Computed values

bare Ru(0001) slab, reaction MoCl5 → MoCl4* + Cl* at a full inhibitor layer of bis(dimethylamino)dimethylsilane (bound by SiMe2(NMe2)2 → SiC6H17N2* + ½ H2; 1.9 per nm²), surface cell area 1.57 nm²; r2SCAN+rVV10 (remark: not checked against measurements; the inhibitors move aside, over an unknown barrier); energy of the adsorbed products relative to the separated reactants: -4.76 eV
bare W(110) slab, reaction MoCl5 → MoCl4* + Cl* at a full inhibitor layer of acetic acid (bound by AcOH → C2H3O2* + ½ H2; 7.4 per nm²), less one molecule per cell,, surface cell area 1.48 nm²; r2SCAN+rVV10 (remark: not checked against measurements; a product has no bond to the surface, and might desorb; the inhibitors move aside, over an unknown barrier); energy of the adsorbed products relative to the separated reactants: -1.89 eV
loss of one H atom from adsorbed BH2F to the Mo(111) surface, leaving BHF* and H*; r2SCAN+rVV10//rev-vdW-DF2 (remark: not checked against measurements); energy of reaction with all species adsorbed separately: -0.21 eV
the reaction chain-C6* → 2 CCC* on Si-terminated IrSi(011) (axes b < a < c), chain-C6: a chain of bare carbon atoms; r2SCAN+rVV10//rev-vdW-DF2 (remark: not checked against measurements); energy of reaction with all species adsorbed separately: 0.53 eV
AlClI3* dissociation to AlClI2* + I* on the NiAl(110) surface exposing both Al and Ni; optB88-vdW//rev-vdW-DF2 (remark: this method puts whole depositions too far uphill; an adsorbate has partly split; a pose with a barely broken bond is lower); energy of reaction with all species adsorbed separately: -0.13 eV
surface reaction SiHI* → SiI* + H* on the Si-terminated MnP-type RhSi(011) surface (axes b < a < c); RPBE//rev-vdW-DF2 (remark: not checked against measurements); energy of reaction with all species adsorbed separately: -0.13 eV
OH-terminated amorphous SiO2 (4.1 OH nm⁻²), reaction O-[C5H13O2Si]* + HfCl4 → O-HfCl3* + [C5H13O2Si]Cl at a full inhibitor layer of trimethoxy(propyl)silane (bound by Si(nPr)(OMe)3 + H* → SiC5H13O2* + CH4O; 2.8 per nm²), less one molecule per cell,, surface cell area 1.45 nm²; optB88-vdW//r2SCAN+rVV10 (remark: not checked against measurements; one patch of a glass that a learned potential made; the separated products may be too high; the slab has a lower form); reaction energy including product desorption, relative to the separated reactants: 0.08 eV
fluorine-terminated m-HfO2(-111) with a F surface density of 18.3 nm⁻², ligand transfer F* + SiCl2(CH3)2 → Cl* + SiFCl(CH3)2, which hands Cl to a top Hf atom (originally bonded to 5 F and 3 O), 1.31 nm² supercell; RPBE//r2SCAN+rVV10 (remark: not checked against measurements; the ligand ends on another atom; the starting site has a lower form; the surface is metastable, as it has a lower form); reaction energy at infinite separation of both reactants and products: 0.23 eV
adsorbate-free Si(001)-(2×1) strained biaxially by +3.0% in the surface plane, reaction Ge (adatom) + Si (top layer) → Ge (top layer) + Si (adatom) (an adatom's exchange into the top layer), 2.51 nm² supercell; RPBE//r2SCAN+rVV10 (remark: not checked against measurements; a bare dimer is flat rather than buckled in some state; on this stretched face a flat dimer may be lower); best-site reaction energy to the product, among the sites sampled: 0.24 eV
the reaction SiH2N(C(CH3)(NCH3))(CH3)* → SiHN(C(CH3)(NCH3))(CH3)* + H* on Ni/Si-terminated NiSi(111); RPBE//rev-vdW-DF2 (remark: not checked against measurements; the surface itself rearranges); energy of reaction with all species adsorbed separately: -0.35 eV
NH3* + Cl* → NH2* + HCl* on Rh(111) (4.0 Cl/nm² precoverage), supercell area of 1.01 nm²; optB88-vdW//rev-vdW-DF2 (remark: not checked against measurements; an adsorbed state may be short-lived); energy of reaction with all species adsorbed separately: 1.46 eV
transfer of one hydrogen atom from adsorbed Mo(NH3)(PF3) to the Mo/N-terminated β-Mo2N(001) surface to leave adsorbed Mo(NH2)(PF3); RPBE//rev-vdW-DF2 (remark: this method puts whole depositions too far uphill); energy of reaction with all species adsorbed separately: -0.55 eV
amorphous TiO2 with 4.1 OH per nm², reaction O-H* + HfCl4 → O-HfCl3* + HCl at a full inhibitor layer of 3-hexyne (bound by hexyne + H* → C6H11*; 2.7 per nm²), less one molecule per cell,, 1.46 nm² cell; HSE06-D3(BJ)//r2SCAN+rVV10 (remark: not checked against measurements; one patch of a glass that a learned potential made); energy of the adsorbed products relative to the separated reactants: -1.39 eV
Ge(100)-(2×1), with one H on each dimer atom, etch step (*Ge)GeF3 + HF(g) + HF(g) → *GeH + GeF4(g) + HF(g) (HF breaking the last Ge-Ge back bond, with a second HF as the proton's relay; once the site has reacted with 2 HF), 1.28 nm² cell; rev-vdW-DF2//r2SCAN+rVV10 (remark: not checked against measurements; may include the relief of strain in an etched pit; other bonds change too); energy of reaction for infinitely separated reactants and products: 1.48 eV
the reaction SiCl2SiCl3* → SiCl3* + SiCl2* on Si-terminated tetragonal MoSi2(112) precovered with 7.3 N per nm², 1.24 nm² cell; RPBE//rev-vdW-DF2 (remark: not checked against measurements; the surface itself rearranges; the layer rearranges into a lower form than its reference; the layer has a lower arrangement that the search missed; may include a further rebuilding of the surface); energy of reaction with all species adsorbed separately: 0.05 eV
elementary step cyclo[CH(SiI)CHCHCHCH]_ads → Cp_ads + SiI_ads at the silicon-terminated CoSi2(111) surface; RPBE//rev-vdW-DF2 (remark: not checked against measurements); energy of reaction with all species adsorbed separately: -0.29 eV
Si(100)-(2×1) surface with every surface dimer terminated by one F per atom, etch step (*Ge)SiF3 + F(g) → *Ge• + SiF4(g) (F• breaking the last Si-Ge back bond, from the Si side; once the site has reacted with 2 F2; Ge in place of two of the site's Si neighbours), 1.18 nm² supercell; RPBE//r2SCAN+rVV10 (remark: not checked against measurements; other bonds change too); reaction energy at infinite separation of both reactants and products: -5.20 eV; reaction energy to the adsorbed products, referenced to the separated reactants, excluding desorption: -4.92 eV; E_des of the gaseous product: -0.28 eV
Au(111) with a terrace Cl coverage of 3.4 nm⁻², etch step *AuCl + *Cl → AuCl2(g) (the Au is an adatom, and takes Cl from the terrace), 1.16 nm² supercell; rev-vdW-DF2//r2SCAN+rVV10 (remark: not checked against measurements); ΔE to the adsorbed final state, prior to desorption: -0.60 eV; energy change to the adsorbed product in its lowest-energy binding mode found: -0.67 eV
bare AlN(10-10) surface, etch step *NH2 + *NH → *N + NH3(g) (NH3 forming from NH2 and a neighbouring NH; once the site has reacted with 3 HCl), 0.93 nm² supercell; r2SCAN+rVV10 (remark: not checked against measurements; the initial surface may have a lower form); reaction energy including product desorption: 4.49 eV; ΔE to the adsorbed final state, prior to desorption: 2.84 eV
hydroxylated m-ZrO2(-111) with 4.5 bridging OH/nm², reaction O-H* + Hf(NMe2)4 → O-Hf(NMe2)3* + HNMe2 (Hf(NMe2)4 = tetrakis(dimethylamido)hafnium) at a full inhibitor layer of butanal (bound by butanal + H* → C4H9O*; 3.0 per nm²), less one molecule per cell,, surface cell area 1.33 nm²; ωB97M-V//r2SCAN+rVV10 (remark: not checked against measurements; the separated products may be too high); reaction energy including product desorption, relative to the separated reactants: -2.70 eV
elementary step Ti(CH3)2Cl2* + * → Ti(CH3)Cl2* + CH3* on Al-terminated Al3Ti(110); optB88-vdW//rev-vdW-DF2 (remark: this method puts whole depositions too far uphill); energy of reaction with all species adsorbed separately: 0.29 eV
organosilicate glass (SiCOH) with CH3/Si = 1 (Si22C22O33H66 model), reaction Si-CH3 + H2O → Si-OH + CH4 of one molecule with one Si-CH3 bond, one representative site, d(Si–C) = 1.84 Å, attacked Si bound to 3 O + 1 C, leaving C to 3 H + 1 Si, ∠Si–C–X = 109°, 111°, 113°; r2SCAN+rVV10 (remark: this method missed its lab check on reaction energies; the glass is a bond-switching model); reaction energy E_rxn (w.r.t. the isolated molecule and bare glass, by-product outgassed, negative if downhill): -1.19 eV
Al(C2H5)3(ads) → Al(C2H5)2(ads) + C2H5(ads) on mixed-terminated (Al/Ir) IrAl(110); RPBE//rev-vdW-DF2 (remark: this method puts whole depositions too far uphill; a bond is so stretched that an adsorbate may be little more than its pieces); energy of reaction with all species adsorbed separately: -0.49 eV
reaction Ti(N(CH3)2)Cl2* → Ti(N(CH3)2)Cl* + Cl* on N/Ti-terminated TiN(100); RPBE//rev-vdW-DF2 (remark: this method puts whole depositions too far uphill); energy of reaction with all species adsorbed separately: 0.53 eV